1. low-cristobalite SiO2(101) (single-silanol coverage: 4.9 nm⁻²), band of the O-H stretch of weakly hydrogen-bonded OH bonded to Si (the lower in wavenumber of 2 such; 2 modes per cell) at the reacting site before the step O-H* + HfBr4 → O-HfBr3* + HBr, 1.6 nm² per periodic cell: GGA-PBEsol (remark: not checked against measurements) absolute IR intensity A per cell (E-field perpendicular to the surface) 30 km/mol
2. dimerized Si(100)-(2×1) slab with one Si–OH and one Si–H bond per dimer (all Si–OH on the same side of the row), band of the rock of CH3 bonded to C (mixed with the C-C stretch of CH3 bonded to C; N-C stretch of CH2 bonded to C and N; the 2nd highest in wavenumber of 3 such; one mode per cell) at the reacting site after the step O-H* + Hf(NEtMe)4 → O-Hf(NEtMe)3* + HNEtMe, 1.2 nm² per periodic cell: GGA-PBEsol (remark: not checked against measurements; the product may have lower forms) absolute IR intensity A per cell (E-field perpendicular to the surface) 29 km/mol
3. Ru(0001), with a quarter layer of O in hcp hollows (2×2), band of the Mo-Cl stretch of Cl bonded to Mo and Ru (one mode per cell) at the reacting site after the step MoO2Cl2 → MoO2Cl* + Cl*, 1.0 nm² cell: GGA-PBEsol (remark: not checked against measurements; the product may have lower forms) absolute IR intensity A per cell (E-field perpendicular to the surface) 0.5 km/mol
4. β-Si3N4(0001) with 6.0 NH2 and 6.0 NH per nm², band of the wag of NH2 bonded to two Si (one mode per cell) at the reacting site after the step N-MoF5* + NH3 → N-MoF4(NH2)* + HF (earlier: MoF6 binds at N-H and loses F as HF; one surface proton had also moved), 1.5 nm² cell: rev-vdW-DF2 (remark: not checked against measurements; the product may have lower forms) absolute IR intensity A per cell (E-field perpendicular to the surface) 12 km/mol
5. Ge(001)-(2×1) surface terminated with hydrogen except at the reaction site, band of the symmetric Ge-B stretch of BH2 bonded to two Ge (one mode per cell) at the reacting site after the step B2H6(g) → BH3* + BH3(g) (at the two atoms of one dimer (bare Ge and bare Ge)), 2.6 nm² per periodic cell: GGA-PBEsol (remark: not checked against measurements; the product may have lower forms; rough, from few k-points) absolute IR intensity A per cell (E ∥ surface, both directions summed) 3.2 km/mol
6. H/Si0.5Ge0.5(100)-(2×1) with two H per dimer (one on each atom), band of the antisymmetric N-C stretch of CH3 bonded to N (3 modes per cell) at the reacting site after the step Si-H* + Hf(NMe2)4 → Si-Hf(NMe2)3* + HNMe2, 1.2 nm² per periodic cell: GGA-PBEsol (remark: not checked against measurements; one random arrangement of the alloy; the product may have lower forms) absolute IR intensity A per cell (E-field perpendicular to the surface) 10 km/mol
7. hydroxylated m-HfO2(001) with 7.6 bridging OH/nm², band of the antisymmetric Hf-O stretch of O bonded to three Hf (the highest in wavenumber of 3 such; one mode per cell) at the reacting site before the step O-H* + (O)2HfCl2* → (O)3HfCl* + HCl (earlier: HfCl4 binds at O-H and loses Cl as HCl, then the grafted group loses Cl as HCl to another O-H; one surface proton had also moved), 1.1 nm² per periodic cell: r2SCAN+rVV10 (remark: not checked against measurements) absolute IR intensity A per cell (E-field perpendicular to the surface) 110 km/mol
8. Ir(111) + 1/4 ML O (fcc hollows, 2×2), band of the bend of CH bonded to two C and Ru (mixed with the C-C stretch of CH bonded to two C and Ru; the 2nd highest in wavenumber of 6 such; one mode per cell) at the reacting site after the step Ru(EtCp)2 → C14H17Ru* + H* (Ru(EtCp)2 dissociates at a C-H bond of an ethyl's CH3), 1.0 nm² per periodic cell: rev-vdW-DF2 (remark: not checked against measurements; the product may have lower forms) absolute IR intensity A per cell (E-field perpendicular to the surface) 0.1 km/mol
9. GaN(10-10) slab with a single H adsorbed on every top-layer N and a single NH2 on every top-layer Ga, band of the wag of NH2 bonded to Ga (4 modes per cell) at the reacting site before the step N-H* + HfCl4 → N-HfCl3* + HCl, 1.0 nm² per periodic cell: GGA-PBEsol (remark: not checked against measurements) absolute IR intensity A per cell (E-field perpendicular to the surface) 17 km/mol
10. bare Mo(110), band of the Mo-O stretch of O bonded to C and Mo (one mode per cell) at the reacting site after the step W(CO)6 → W(CO)5* + CO*, 1.1 nm² cell: rev-vdW-DF2 (remark: not checked against measurements; the product may have lower forms) absolute IR intensity A per cell (E-field perpendicular to the surface) 1.4 km/mol
11. surface-hydroxylated α-Al2O3(0001) with bridge-bonded OH at an areal density of 15.3 nm⁻², band of the O-H stretch of hydrogen-bonded OH bonded to two Al (one mode per cell) at the reacting site before the step O-H* + MoF6 → O-MoF5* + HF, 1.4 nm² per periodic cell: GGA-PBEsol (remark: not checked against measurements) absolute IR intensity A per cell (E-field perpendicular to the surface) 0.2 km/mol
12. clean hexagonal La2O3(0001), band of the rock of CH3 bonded to N (mixed with the antisymmetric N-C stretch of CH3 bonded to N; the 3rd highest in wavenumber of 4 such; one mode per cell) at the reacting site after the step SiMe3(NMe2) → SiMe3* + NMe2*, 1.2 nm² per periodic cell: GGA-PBEsol (remark: not checked against measurements; the product may have lower forms) absolute IR intensity A per cell (E-field perpendicular to the surface) 0.3 km/mol
13. InGaZnO4 (amorphous, surface OH: 6.9 nm⁻²), band of the Ga-O stretch of OH bonded to Ga (one mode per cell) at the reacting site before the step O-H* + O-SiMe2(NMe2)* → (O)2SiMe2* + HNMe2 (earlier: SiMe2(NMe2)2 binds at O-H and loses NMe2 as HNMe2), 1.2 nm² per periodic cell: GGA-PBEsol (remark: not checked against measurements; one small patch, and a learned potential made the glass) absolute IR intensity A per cell (E-field perpendicular to the surface) 18 km/mol